Calculated properties

formula; symmetry; system; theory; result
NiSc5N4; P63/mmc; -; r²SCAN; heat of formation -1.74 eV atom⁻¹
rhombohedral Li₃Pb₂Lu₃Te₈; R-3m; (0001) surface; r2SCAN+rVV10; specific surface energy 0.41 J/m2